Simulation summary

Formula	Space group	Case	Method	Remark	Result
Mg14MnGa	P-6m2	neutral Ga-on-Mg antisite (next to 1 Ga, 10 Mg and 1 Mn), 48-atom cell	rMS-RPBEl	doubtful	net magnetic moment of the simulation cell (spin only) 11.54 μB
BSe	-	point defect V_B× in a sheet, 36-atom host supercell	TM	doubtful	net magnetic moment of the simulation cell (spin only) 0.333 μB; maximum spin magnetic moment on a single atom 0.063 μB